Computed values

VS2, sheet; DFT (PBE) (remark: doubtful); lattice parameter along the a axis 3.196 Å
Y2O3 (P-3m1), on the lattice of La2O3; hybrid DFT (HSE06); calculated smallest valence-to-conduction band gap at the same k-point 5.015 eV; vs lab value: unstrained Y2O3 (Ia-3): band gap = 5.6 eV (approximate value)
Sr2AlTaO6 (strontium aluminum tantalate) (P4/mmm), (110) biaxial strain, ε = +1.5%; DFT (r2SCAN); (110) out-of-plane strain -0.879 %
Cd2HgSe3 (P3m1); Stillinger-Weber (force field); volume 27.8 Å3/atom